Computed values

We ran GGA-PBEsol on WO in #221 and found that its N(E) within ~0.2 eV of E_F is 0.780 states/eV per atom, its G_H is 119.7 GPa, its Hill Young's modulus E_H is 320.2 GPa, its elastic constant C11 is 595.3 GPa, its elastic constant C12 is 197.1 GPa and its elastic constant C44 is 83.99 GPa.
We ran GGA-PBE on TiN in #225 (at the lattice parameters of HfN) and found that its N(E) within ~0.2 eV of E_F is 0.576 states/eV per atom and its Fermi velocity averaged over the Fermi surface is 5.533 10⁵ m/s.
We ran GGA-PBEsol on VZr2N in #194 (at the lattice parameters of Zr2AlN) and found that its N(E) within ~0.2 eV of E_F is 0.952 states/eV per atom, its spin polarization around the Fermi energy is 28.17 % and its largest on-site spin moment is 1.282 μB.
When W2O3Se3 in #35 (at the lattice parameters of W2O3S3) is calculated with GGA-PBEsol, the N(E) within ~0.2 eV of E_F is 0.055 states/eV per atom.
We ran GGA-PBEsol on TaP in #187 and found that its N(E) within ~0.2 eV of E_F is 0.147 states/eV per atom, its G_H is 134.0 GPa, its Hill Young's modulus E_H is 333.2 GPa, its elastic constant C11 is 310.1 GPa, its elastic constant C12 is 125.0 GPa and its elastic constant C13 is 170.1 GPa.
In the lab, Ag (Fm-3m) at ambient pressure shows a plasma energy of 9.2 eV (Drude fit with constant interband permittivity). When face-centered cubic Ag (under 1.5 GPa) is calculated with GGA-PBEsol, the N(E) within ~0.2 eV of E_F is 0.261 states/eV per atom, the Fermi velocity averaged over the Fermi surface is 14.22 10⁵ m/s, the free-carrier plasma energy averaged over all directions is 9.255 eV and the (ρλ)_avg over directions is 8.277 10⁻¹⁶ Ω m².
When PtRuW2 in #25 is calculated with DFT-LDA, the N(E) within ~0.2 eV of E_F is 0.780 states/eV per atom and the Fermi velocity averaged over the Fermi surface is 4.201 10⁵ m/s.
We ran GGA-PBEsol on RuFeCr2N in #123 and found that its N(E) within ~0.2 eV of E_F is 1.177 states/eV per atom.
We ran r²SCAN+rVV10 on Cu2CdPbO4 in P4mm and found that its N(E) within ~0.2 eV of E_F is 0.274 states/eV per atom and its spin polarization around the Fermi energy is -14.53 %.
When NbTaAs2 in #25 is calculated with r2SCAN meta-GGA, the N(E) within ~0.2 eV of E_F is 0.162 states/eV per atom.
When Ga2InYN4 in #47 (under 10 GPa) is calculated with vdW-DF (remark: doubtful), the N(E) within ~0.2 eV of E_F is 0.135 states/eV per atom.
When Ni2PAs in #187 is calculated with GGA-PBEsol, the N(E) within ~0.2 eV of E_F is 0.492 states/eV per atom.